First-principles data

Calculations on CsF7Sb2 in C2 with DD-r2SCANH with spin-orbit coupling yield a calculated band gap of 7.7 eV.
With DFT (r2SCAN), we obtain for Hf3Ge2 in P4/mbm a volume of 19 Å³/atom.
Calculations on LaTcSi2 in Cmcm with a learned potential, quasi-harmonic to first order, on a structure that the potential relaxed and DFT didn't yield a thermal expansion along c at 300 K by a learned potential of 7.0 10⁻⁶/K.
With r2SCAN+rVV10, we obtain for Pb2Se9SnSr6 in Cm a formation energy of -1.8 eV/atom.
Calculations on BaPRb in F-43m with r2SCAN+rVV10 yield a density of 3.64 g/cm³, an energy above competing phases of 97 meV/atom and a cohesive energy of 3.00 eV/atom.
With r2SCAN, for the best-conducting or the mean polarisation, we obtain for Th2C in Fd-3m (remark: above a zero of ε1 at 2.89 eV that is too damped to count) an energy of the lowest plasmon for the best-conducting or the mean polarisation of 14.05 eV.
Calculations on cubic scandium oxide with hybrid DFT (HSE06) yield a calculated least direct gap of 5.70 eV. Measurements on it find a band gap of 6.0 eV (approximate).
Calculations on TlIO3 (thallium(I) iodate) in R3m with r2SCAN+rVV10 yield a change of the mean refractive index with pressure of 40.58 10⁻³ per GPa, a largest stress-optic coefficient of 35.64 per TPa, a largest acousto-optic figure of merit for longitudinal sound of 87.8 10⁻¹⁵ s³/kg and a largest Brillouin figure n⁷p²/ρv of 1159.6 10⁻⁹ m² s/kg.
Calculations on natrite (sodium carbonate) with HSE06+D3 yield a calculated least direct gap of 6.23 eV, a density of 2.69 g/cm³ and an energy above competing phases of -265 meV/atom. When it is measured, the density is 2.533 g/cm³ (given as specific gravity).
With DFT (r2SCAN), we obtain for HfO6Pb2Ti in I4mm a volume of 13 Å³/atom.
Calculations on LiSc2Ru in Fm-3m with DFT-PBEsol yield a logarithmic mean energy of the phonons that couple of 18.0 meV, a London penetration depth without defects of 53 nm, a coherence length without defects of 3515 nm and a product of λ and the phonons' mean square energy of 212 meV².
With r2SCAN+D4, at 0 K, by one route, we obtain for β-gallium oxyhydroxide a spontaneous polarisation of 33.5 μC/cm².
Calculations on SrZn(CN2)2 in Cmcm with DFT (r2SCAN) yield a volume of 14 Å³/atom.
Calculations on LiAg6In in Fm-3m with DFT (r2SCAN) yield a volume of 18 Å³/atom.
Calculations on Ti9Rh7 in Cm with DFT (r2SCAN) yield a largest atomic moment of 1.05 μB, a magnetisation of 0.00 T, a size of the spin polarisation at Fermi level of 0.0 % and a lead of parallel spins over the best other order of -103.5 meV per magnetic atom.
Calculations on Li2AlGe in Fm-3m with DFT (r2SCAN) yield a density of 3.12 g/cm³, a cohesive energy of 2.82 eV/atom and a states at Fermi level of 0.188 per eV per atom.
Calculations on γ-stannous fluoride with a switching path yield an ideal switching field of 0.0 MV/cm.
Calculations on Cs2PbHgBr6 in Fm-3m with r2SCAN+rVV10 yield a magnetic moment of 0.0 μB/atom.
Calculations on CuHgSBr in Pna21 (temperature: 200) with Boltzmann equation in PET-MAD, on a structure that the potential relaxed and DFT didn't yield a mean lattice thermal conductivity at 200 K by the Boltzmann equation in a learned potential of 0.54 W/(m K), a lattice thermal conductivity in its best direction at 200 K by the Boltzmann equation in a learned potential of 0.65 W/(m K), a lattice thermal conductivity in its worst direction at 200 K by the Boltzmann equation in a learned potential of 0.43 W/(m K), a ratio of the best direction's lattice thermal conductivity to the worst's at 200 K by the Boltzmann equation in a learned potential of 1.49, a mean lattice thermal conductivity with one isotope of each element at 200 K by the Boltzmann equation in a learned potential of 0.54 W/(m K) and a mean width of the phonons, as a share of their frequency, at 200 K by the Boltzmann equation in a learned potential of 4.8 %.
Calculations on Hf2Se2Ta3 in I4/mmm with vdW-DF3-opt2 yield a magnetic moment of 0.0 μB/atom.
With r2SCAN, from the optical spectrum, we obtain for GaLiMg2 in P63/mmc a plasma energy of the free electrons of 3.89 eV.
With rev-vdW-DF2, we obtain for Y2O2S (yttrium oxysulfide) in P63/mmc a density of 4.89 g/cm³ and an energy above competing phases of 11 meV/atom. As measured, Y2O2S (P-3m1) has a density of 4.9 g/cm³ (Tb-activated phosphor).
Calculations on CsGeInTe4 in I222 (element: In) with PET-OMAD, harmonic (on a structure that the potential relaxed and DFT didn't) yield a lowest optical phonon at Γ (negative if imaginary) by a learned potential of -16 cm⁻¹, a highest phonon at Γ without the LO shift by a learned potential of 229 cm⁻¹, a lowest phonon among the waves that double the cell (negative if imaginary) by a learned potential of -10 cm⁻¹, a most imaginary phonon (negative, or 0 if there is none) by a learned potential of -16 cm⁻¹ and a top of the phonon spectrum by a learned potential of 232 cm⁻¹.
With r2SCANh, we obtain for Cl6CuHoSn in R3 a formation energy of -1.7 eV/atom.